Computed values

| compound | symmetry | system | functional | D(E) averaged from about 0.2 eV below to about 0.2 eV above E$_{F}$ [states/eV per atom] |
|---|---|---|---|---|
| NbTa$_{2}$Mo | F$\bar{4}$3m, cubic | at the lattice parameters of NbW$_{2}$Mo | HSE06 | 0.853 |